Calculated properties

HgTlAsSe in R3m by PET-OMAD-S (machine-learned potential) -> elastic stiffness c44 15.86 GPa, Poisson's ratio (Voigt–Reuss–Hill average) 0.334, vL (polycrystal) 3.035 km s⁻¹, S-wave velocity of the polycrystalline material 1.517 km s⁻¹, Debye temperature derived from elastic moduli 163.7 K
PbLa2SrO6 in No. 148 by MACE-MPA-0 (machine-learned potential) -> elastic stiffness c44 31.43 GPa, Poisson's ratio (Voigt–Reuss–Hill average) 0.285, vL (polycrystal) 4.678 km s⁻¹, S-wave velocity of the polycrystalline material 2.567 km s⁻¹, Debye temperature derived from elastic moduli 329.5 K
ZnFe8Nb3 in No. 156 by PET-OMat-S (machine-learned potential) (remark: not the ground state) -> elastic stiffness c44 69.91 GPa, Poisson's ratio (Voigt–Reuss–Hill average) 0.258, vL (polycrystal) 5.376 km s⁻¹, S-wave velocity of the polycrystalline material 3.071 km s⁻¹, Debye temperature derived from elastic moduli 434.3 K
YSbO4 in No. 141 by MACE-MPA-0 (machine-learned potential) -> elastic stiffness c44 45.66 GPa, Poisson's ratio (Voigt–Reuss–Hill average) 0.324, vL (polycrystal) 5.980 km s⁻¹, S-wave velocity of the polycrystalline material 3.051 km s⁻¹, Debye temperature derived from elastic moduli 411.1 K
Al5CuIrTa in No. 156 by PET-OMat-S (machine-learned potential) -> elastic stiffness c44 58.75 GPa, Poisson's ratio (Voigt–Reuss–Hill average) 0.331, vL (polycrystal) 5.101 km s⁻¹, S-wave velocity of the polycrystalline material 2.562 km s⁻¹, Debye temperature derived from elastic moduli 340.9 K
Rb2Ga2PbSn in P4mm by MACE-MPA-0 (machine-learned potential) -> elastic stiffness c44 7.11 GPa, Poisson's ratio (Voigt–Reuss–Hill average) 0.256, vL (polycrystal) 2.185 km s⁻¹, S-wave velocity of the polycrystalline material 1.252 km s⁻¹, Debye temperature derived from elastic moduli 126.9 K
ZnHf5 in No. 123 by MACE-MPA-0 (machine-learned potential) -> elastic stiffness c44 68.81 GPa, Poisson's ratio (Voigt–Reuss–Hill average) 0.340, vL (polycrystal) 3.634 km s⁻¹, S-wave velocity of the polycrystalline material 1.789 km s⁻¹, Debye temperature derived from elastic moduli 217.0 K
Cu3Pt4W in No. 139 by PET-OMat-S (machine-learned potential) -> elastic stiffness c44 89.28 GPa, Poisson's ratio (Voigt–Reuss–Hill average) 0.335, vL (polycrystal) 4.252 km s⁻¹, S-wave velocity of the polycrystalline material 2.118 km s⁻¹, Debye temperature derived from elastic moduli 291.4 K
Ga3NiMn2 in No. 123 by MACE-MPA-0 (machine-learned potential) -> elastic stiffness c44 78.54 GPa, Poisson's ratio (Voigt–Reuss–Hill average) 0.326, vL (polycrystal) 4.997 km s⁻¹, S-wave velocity of the polycrystalline material 2.539 km s⁻¹, Debye temperature derived from elastic moduli 356.7 K
CrNb3Ti2N6 in No. 156 by MACE-MPA-0 (machine-learned potential) -> elastic stiffness c44 166.9 GPa, Poisson's ratio (Voigt–Reuss–Hill average) 0.325, vL (polycrystal) 7.812 km s⁻¹, S-wave velocity of the polycrystalline material 3.979 km s⁻¹, Debye temperature derived from elastic moduli 615.3 K
HfSn4Se10 in P-3m1 by SevenNet-0+D3(BJ) (machine-learned potential) (remark: doubtful: it relaxed to a cell whose proportions differ from the given one's by over 8%) -> elastic stiffness c44 8.31 GPa, Poisson's ratio (Voigt–Reuss–Hill average) 0.320
Ir4RhHf5 in No. 123 by MACE-MPA-0 (machine-learned potential) -> elastic stiffness c44 61.83 GPa, Poisson's ratio (Voigt–Reuss–Hill average) 0.430
Cr3Te4 in R-3 by r2SCAN meta-GGA -> elastic stiffness c44 29.38 GPa, Poisson's ratio (Voigt–Reuss–Hill average) 0.328, vL (polycrystal) 3.091 km s⁻¹, S-wave velocity of the polycrystalline material 1.564 km s⁻¹, Debye temperature derived from elastic moduli 183.4 K
TiV2CrN4 in R3m by PET-OMat-S (machine-learned potential) -> elastic stiffness c44 165.5 GPa, Poisson's ratio (Voigt–Reuss–Hill average) 0.297, vL (polycrystal) 8.462 km s⁻¹, S-wave velocity of the polycrystalline material 4.544 km s⁻¹, Debye temperature derived from elastic moduli 727.1 K
Mg2Cd3S3Te2 in R3m by PET-OMAD-S (machine-learned potential) -> elastic stiffness c44 12.46 GPa, Poisson's ratio (Voigt–Reuss–Hill average) 0.357, vL (polycrystal) 3.912 km s⁻¹, S-wave velocity of the polycrystalline material 1.843 km s⁻¹, Debye temperature derived from elastic moduli 204.4 K
Sc6N in No. 162 by MACE-MPA-0 (machine-learned potential) -> elastic stiffness c44 21.74 GPa, Poisson's ratio (Voigt–Reuss–Hill average) 0.271, vL (polycrystal) 5.616 km s⁻¹, S-wave velocity of the polycrystalline material 3.146 km s⁻¹, Debye temperature derived from elastic moduli 377.2 K
InLi2BS4 in No. 82 by PET-OMAD-S (machine-learned potential) -> elastic stiffness c44 32.87 GPa, Poisson's ratio (Voigt–Reuss–Hill average) 0.342, vL (polycrystal) 4.965 km s⁻¹, S-wave velocity of the polycrystalline material 2.436 km s⁻¹, Debye temperature derived from elastic moduli 308.1 K
Na2ZnSiS4 in I-4, at 2 GPa by r2SCAN meta-GGA -> elastic stiffness c44 24.65 GPa
KNa2PO4 in I-42m by MACE-MPA-0 (machine-learned potential) -> elastic stiffness c44 30.57 GPa, Poisson's ratio (Voigt–Reuss–Hill average) 0.282, vL (polycrystal) 5.407 km s⁻¹, S-wave velocity of the polycrystalline material 2.980 km s⁻¹, Debye temperature derived from elastic moduli 404.2 K
Co2FeMn3 in No. 123 by MACE-MPA-0 (machine-learned potential) -> elastic stiffness c44 138.3 GPa, Poisson's ratio (Voigt–Reuss–Hill average) 0.243, vL (polycrystal) 5.873 km s⁻¹, S-wave velocity of the polycrystalline material 3.423 km s⁻¹, Debye temperature derived from elastic moduli 496.9 K
TiPdHg2 in P4/mmm by PET-OMat-S (machine-learned potential) (remark: not the ground state) -> elastic stiffness c44 48.55 GPa, Poisson's ratio (Voigt–Reuss–Hill average) 0.379, vL (polycrystal) 3.456 km s⁻¹, S-wave velocity of the polycrystalline material 1.524 km s⁻¹, Debye temperature derived from elastic moduli 192.6 K
MnLiKCl6 in No. 149 by DFT (PBEsol) -> elastic stiffness c44 7.30 GPa, maximum local spin moment 2.762 Bohr magnetons, Poisson's ratio (Voigt–Reuss–Hill average) 0.305, vL (polycrystal) 3.318 km s⁻¹, S-wave velocity of the polycrystalline material 1.758 km s⁻¹, Debye temperature derived from elastic moduli 198.5 K
CsHI2 in I4/mcm by SevenNet-0 (machine-learned potential) -> elastic stiffness c44 5.49 GPa, Poisson's ratio (Voigt–Reuss–Hill average) 0.235, vL (polycrystal) 2.052 km s⁻¹, S-wave velocity of the polycrystalline material 1.207 km s⁻¹, Debye temperature derived from elastic moduli 111.3 K
body-centered cubic Rb by PBEsol+D3 -> elastic stiffness c44 2.44 GPa, Poisson's ratio (Voigt–Reuss–Hill average) 0.332; vs observed: C44 = 1.71 GPa (cubic, single crystal, 170 K), Poisson's ratio = 0.3 (bcc, 298 K)
Au3Si in No. 221 by HSE06 hybrid DFT -> elastic stiffness c44 9.62 GPa, Poisson's ratio (Voigt–Reuss–Hill average) 0.461, vL (polycrystal) 3.136 km s⁻¹, S-wave velocity of the polycrystalline material 0.844 km s⁻¹, Debye temperature derived from elastic moduli 111.4 K
Pt2MoCrTi4 in No. 123, cell parameters taken from Ti4CrMoCo2 by PET-OMat-S (machine-learned potential) -> elastic stiffness c44 77.05 GPa, Poisson's ratio (Voigt–Reuss–Hill average) 0.368, vL (polycrystal) 5.704 km s⁻¹, S-wave velocity of the polycrystalline material 2.606 km s⁻¹, Debye temperature derived from elastic moduli 362.1 K
Cu2AgPSe4 in No. 121 by PET-MAD-S 1.6+D3(BJ) (machine-learned potential) -> elastic stiffness c44 22.03 GPa, Poisson's ratio (Voigt–Reuss–Hill average) 0.363, vL (polycrystal) 3.998 km s⁻¹, S-wave velocity of the polycrystalline material 1.853 km s⁻¹, Debye temperature derived from elastic moduli 224.1 K
CuYTe2 in No. 164 by PET-OMat-S+D3(BJ) (machine-learned potential) -> elastic stiffness c44 32.07 GPa, Poisson's ratio (Voigt–Reuss–Hill average) 0.299, vL (polycrystal) 3.860 km s⁻¹, S-wave velocity of the polycrystalline material 2.067 km s⁻¹, Debye temperature derived from elastic moduli 235.9 K
Al3NbMo4 in P4/mmm by PET-OMat-S (machine-learned potential) -> elastic stiffness c44 76.42 GPa, Poisson's ratio (Voigt–Reuss–Hill average) 0.318, vL (polycrystal) 5.896 km s⁻¹, S-wave velocity of the polycrystalline material 3.049 km s⁻¹, Debye temperature derived from elastic moduli 404.0 K
Ru8Mo in No. 139 by GFN1-xTB (tight binding) -> elastic stiffness c44 155.0 GPa, Poisson's ratio (Voigt–Reuss–Hill average) 0.233, vL (polycrystal) 5.516 km s⁻¹, S-wave velocity of the polycrystalline material 3.254 km s⁻¹, Debye temperature derived from elastic moduli 438.7 K
Ga2Ti3 in No. 127 by PET-OMAD-S (machine-learned potential) -> elastic stiffness c44 99.68 GPa, Poisson's ratio (Voigt–Reuss–Hill average) 0.245, vL (polycrystal) 6.060 km s⁻¹, S-wave velocity of the polycrystalline material 3.523 km s⁻¹, Debye temperature derived from elastic moduli 462.2 K
In3Te2 in No. 166 by PET-MAD-S 1.6 (machine-learned potential) -> elastic stiffness c44 19.42 GPa, Poisson's ratio (Voigt–Reuss–Hill average) 0.273, vL (polycrystal) 2.856 km s⁻¹, S-wave velocity of the polycrystalline material 1.596 km s⁻¹, Debye temperature derived from elastic moduli 168.9 K